Compound	System	Method	Remark	Result
reaction AlH(iPr-amd)* → AlH* + iPr-amd* on Co(0001)	iPr-amd: N,N'-diisopropylacetamidinate	rev-vdW-DF2	this method missed its lab check	activation barrier from the adsorbed reactant 0.46 eV
the reaction SiClF2* → SiClF* + F* on Si-terminated C54-TiSi2(111)	-	optB88-vdW//rev-vdW-DF2	the same calculation in rev-vdW-DF2 missed its lab check	activation barrier from the adsorbed reactant 0.47 eV
CH$_3$N(CH$_2$)CCH$_2$_ads → CH$_2$CN(CH$_2$)CH$_2$_ads + H_ads on silicon-terminated NiSi$_2$(111)	-	rev-vdW-DF2	this method missed its lab check; the barrier may be too low, as DFT didn't follow the whole path	activation barrier from the adsorbed reactant 0.90 eV
the reaction Ru(CH2CHCHCH2)(CO)* → Ru(CH2CHCHCH2)* + CO* on Ru(0001)	-	optB88-vdW//rev-vdW-DF2	the same calculation in rev-vdW-DF2 missed its lab check	activation barrier from the adsorbed reactant 0.65 eV
reaction Ti(N(CH3)2)3(Cp)* → Ti(N(CH3)2)2(Cp)* + N(CH3)2* on Al-terminated γ-TiAl(110)	-	RPBE//rev-vdW-DF2	may include the slab's own magnetism; the reactant is unbound in this method, so this means little	activation barrier from the adsorbed reactant 0.90 eV
Al(acac)I2* → AlI$_2$* + acac* on the Al/Ni-terminated NiAl(110) surface	acac: acetylacetonate	RPBE//rev-vdW-DF2	the path may rise further; only an estimate, as no saddle converged; further bonds break past the saddle; the reactant is unbound in this method, so this means little	activation barrier from the adsorbed reactant 0.44 eV
breakdown of CNH$_2$ already adsorbed on Al/Rh-terminated RhAl(110) into NH$_2$* and adsorbed C	-	rev-vdW-DF2	this method missed its lab check	activation barrier from the adsorbed reactant 1.66 eV
dissociation of adsorbed SiBrI$_2$ into SiBrI* and I* on Si-terminated t-MoSi$_2$(112) (tetragonal)	-	r2SCAN+rVV10//rev-vdW-DF2	the same calculation in rev-vdW-DF2 missed its lab check; the surface itself rearranges	activation barrier from the adsorbed reactant 0.43 eV
reaction Sc(CH3CH(CH2)CH3)I2* → Sc(CH3C(CH2)CH3)I2* + H* on Al/Sc-terminated Al3Sc(111)	-	RPBE//rev-vdW-DF2	the barrier may be too low, as DFT didn't follow the whole path	activation barrier from the adsorbed reactant 0.75 eV
dissociation of adsorbed H$_2$ into 2 H adatoms on Ir(111) with CH$_2$CHCH$_2$ preadsorbed at 1.9 nm⁻²	simulation cell of 1.03 nm² in the surface plane	optB88-vdW//rev-vdW-DF2	the same calculation in rev-vdW-DF2 missed its lab check on clean surfaces' barriers; the saddle is mainly another motion than the bond's breaking	activation barrier from the adsorbed reactant 0.17 eV; reverse activation barrier from the separately adsorbed products 0.90 eV; energy of the transition state relative to the gas-phase reactant 0.07 eV
the reaction CHNH* → CNH* + H* on Rh(111)	-	RPBE//rev-vdW-DF2	-	activation barrier from the adsorbed reactant 0.73 eV
the reaction SiClF3* → SiClF2* + F* on Ni/Si-terminated NiSi(010) (axes b < a < c)	-	r2SCAN+rVV10//rev-vdW-DF2	the same calculation in rev-vdW-DF2 missed its lab check	activation barrier from the adsorbed reactant 0.73 eV; energy of the transition state relative to the gas-phase reactant 0.41 eV
CH$_3$NH_ads → CH$_2$NH_ads + H_ads on silicon-terminated Mo$_5$Si$_3$(110)	-	rev-vdW-DF2	this method missed its lab check	activation barrier from the adsorbed reactant 1.77 eV
reaction Al(N(CH3)2)(hfac)* → Al(hfac)* + N(CH3)2* on Al-terminated θ-CuAl2(001)	hfac: hexafluoroacetylacetonate	RPBE//rev-vdW-DF2	the barrier may be far too high, as the path may not begin at the reactant's lowest pose	activation barrier from the adsorbed reactant 1.45 eV
the reaction N(CH3)2* → CH3NCH2* + H* on Si-terminated ZrSi2(021) (axes c < a < b)	-	rev-vdW-DF2	this method missed its lab check	activation barrier from the adsorbed reactant 1.29 eV
dissociation of adsorbed C2 into 2 C adatoms on Ni(111)	-	optB88-vdW//rev-vdW-DF2	the same calculation in rev-vdW-DF2 missed its lab check	activation barrier from the adsorbed reactant 1.49 eV
H-transfer step from adsorbed HCOOH to the Cu(111) surface, HCOOH* → COOH* + H*	-	RPBE//rev-vdW-DF2	the reactant is unbound in this method, so this means little	activation barrier from the adsorbed reactant 1.36 eV
reaction Ti(CH3NCH2)* → Ti* + CH3NCH2* on Si-terminated TiSi(210) (axes b < c < a)	-	optB88-vdW//rev-vdW-DF2	the same calculation in rev-vdW-DF2 missed its lab check	activation barrier from the adsorbed reactant 1.24 eV
bond-breaking step that turns adsorbed CH$_3$OH into adsorbed CH$_3$O plus hydrogen adatom on Co/Si-terminated CoSi(100)	-	r2SCAN+rVV10//rev-vdW-DF2	the same calculation in rev-vdW-DF2 missed its lab check; the slab's lower magnetic state isn't used	activation barrier from the adsorbed reactant 0.86 eV; energy of the transition state relative to the gas-phase reactant -0.14 eV
the reaction Ti(NH3)* → Ti(NH2)* + H* on N/Ti-terminated TiN(100)	-	RPBE//rev-vdW-DF2	the barrier may be too low, as DFT didn't follow the whole path	activation barrier from the adsorbed reactant 0.45 eV
elementary step *SiOC(CH$_3$)(CHC(CH$_3$)(O)) → *acac + *Si over Mo(110)	acac: acetylacetonate	RPBE//rev-vdW-DF2	the saddle has no imaginary mode on a rigid slab; the top lies below the separated reactants or products	activation barrier from the adsorbed reactant -0.16 eV
SiCl$_3$_ad → SiCl$_2$_ad + Cl_ad on the (010) facet of ScSi terminated by both Sc and Si (axis lengths c < a < b)	-	RPBE//rev-vdW-DF2	the program warned about an electronic state; the saddle has no imaginary mode on a rigid slab; the barrier may be too low, as DFT didn't follow the whole path	activation barrier from the adsorbed reactant 0.01 eV
CH$_2$C(CH$_2$)C(CH$_2$)CH$_2$* → CH$_2$C(CH)C(CH$_2$)CH$_2$* + H* on Ru/Si-terminated RuSi(110) with the CsCl structure	-	r2SCAN+rVV10//rev-vdW-DF2	the same calculation in rev-vdW-DF2 missed its lab check	activation barrier from the adsorbed reactant 0.89 eV
SiH$_2$(ads) → SiH(ads) + H(ads) on Si-terminated PtSi(011) (axes b < a < c)	-	r2SCAN+rVV10//rev-vdW-DF2	the same calculation in rev-vdW-DF2 missed its lab check	activation barrier from the adsorbed reactant 0.65 eV